DFT results

We ran r2SCAN+rVV10 on atomic F adsorbed on 4H-SiC(0001), with one OH on each top Si atom (surface coverage 1.02 /nm²) (remark: a self-trapped state could be lower; the gap nearly closes, so it's sensitive to the cell and method; an idealized termination) and found that its net Bader charge of the adsorbate is -0.78 e, its E$_{vac}$(after adsorption) − E$_{vac}$(before adsorption) is 1.31 eV and its size of the Hirshfeld-partitioned spin moment on the adsorbed species is 0.00 Bohr magnetons. When SiH on Si-terminated C54-TiSi$_{2}$(111) is calculated with rev-vdW-DF2, the net Bader charge of the adsorbate is -0.25 e, the work function change upon adsorption at one adsorbate per 1.36 nm² is -0.06 eV and the maximum harmonic vibrational wavenumber of the adsorbate is 2107 cm⁻¹. When the reaction SnH4(g) + H* → SnH3* + H2(g) (exchange with a surface group; the molecule's Sn atom gives one of its own H atoms to the leaving group, and takes the surface's) at a surface Si atom on H-terminated Si(001)-(2×1) (cell cross-section 2.36 nm² parallel to the surface) is calculated with ωB97M-V//r2SCAN+rVV10 with a CCSD(T) cluster correction (remark: not checked against measurements), the activation energy from the adsorbed state is 2.18 eV, the apparent barrier referenced to separated reactants is 1.87 eV, the reverse barrier from the adsorbed products is 2.40 eV and the E$_{a}$,overall incl. desorption (largest energy increase from any state to a later one) is 2.18 eV. When CH$_{3}$CCHC(CH$_{3}$)O* → CH$_{3}$CCHC(CH$_{2}$)O* + H* on Mo(110) is calculated with harmonic transition-state theory on optB88-vdW//rev-vdW-DF2 (remark: the same calculation in rev-vdW-DF2 missed its lab check on barriers), the decadic logarithm of the forward rate coefficient in s⁻¹ at 200 °C is 7.3, the decadic logarithm of the forward rate coefficient in s⁻¹ at 300 °C is 8.2, the decadic logarithm of the forward rate coefficient in s⁻¹ at 400 °C is 8.9 and the log10 of the reverse rate constant in s⁻¹ at 300 °C, per site at unit coverages is 3.5. When I atom loss from gaseous GeBr$_{3}$I to form GeBr$_{3}$ is calculated with CCSD(T)//ωB97X-D3(BJ) (remark: not checked against measurements), the BDE at 0 K is 2.41 eV. When the band of the twist of NH2 bonded to Hf and N (mixed with the rock of NH2 bonded to Hf and N; bend of NH bonded to Hf and N; one mode per cell) at the reacting site after the step O-HfCl3* + N2H4 → O-HfCl2(NHNH2)* + HCl (earlier: HfCl4 binds at O-H and loses Cl as HCl) on α-cristobalite SiO2(101) with 4.9 single silanols per nm² (1.6 nm² cell) is calculated with PBEsol (remark: such values missed their lab check in r2SCAN+rVV10; the product may have lower forms), the harmonic vibrational wavenumber ν̃ is 1180 cm⁻¹. We ran r2SCAN ΔSCF on v$_{P}$ in zinc-blende InP (F$\bar{4}$3m, no. 216) (charge +1, atom: P with 4 In at 2.52 to 2.59 Å, 4.2 Å from the defect) (remark: such values missed their lab check, which had only other elements; one k-point can split like atoms by about 0.3 eV) and found that its change in phosphorus 2p binding energy from its perfect-crystal value is 0.36 eV, its P 2p initial-state CLS vs. defect-free bulk is 0.41 eV and its final-state contribution to the P 2p core-level shift relative to the perfect crystal is -0.05 eV. When the mean line of the regular N atoms inside the electrode in a stack of TiN(001)/a-Ta$_{2}$O$_{5}$/TiN(001) stack with 5.2 extra O atoms per nm² is calculated with LAK ΔSCF on r2SCAN geometries (remark: one small model of the interface), the N 1s CEBE (zero at E$_{F}$, scale calibrated to one measured line) is 397.21 eV. When interstitial Si in amorphous Ti$_{38}$B$_{25}$N$_{37}$ (inserted into the largest voids, then relaxed, average over sites) is calculated with r²SCAN (remark: this method missed its lab check; a learned potential made the glass; some hops don't start from their lowest state; single hops understate the barrier to diffusion), the lowest barrier for a single hop is 1.73 eV and the saddle-point solution energy of the lowest-barrier hop vs. bulk Si is 2.66 eV. We ran r2SCAN+rVV10 on one Cd atom on free-standing graphene with a divacancy whose 4 rim atoms each carry one H (where it lands) and found that its QTAIM charge of Cd is 0.04 e, its Hirshfeld atomic spin moment, Cd is 0.00 Bohr magnetons, its total magnetization is 0 Bohr magnetons, its closest Cd–H distance is 3.21 Å and its closest Cd–C distance is 3.43 Å. We ran PBE0-D3(BJ)//ωB97X-D3(BJ) on the removal of SH from gaseous SiCl(SH) to leave SiCl (remark: not checked against measurements) and found that its BDE at 0 K is 3.63 eV. When one HF molecule in hydrogenated amorphous silicon, with 10% H (modelled as H12Si108) (at one cell's bottleneck, in a ring of 16 Si atoms, centred 1.39 Å from the nearest atom of the undisturbed glass, closest contact H to H 1.22 Å, at the transition state) is calculated with r2SCAN+rVV10 (remark: a learned potential made the glass; for the intact gas, which may also react with the glass), the net Bader charge on the molecule is -0.12 e, the intramolecular bond length is 0.970 Å, the largest single-atom displacement of the glass network is 0.76 Å and the deformation energy of the glass is 0.58 eV.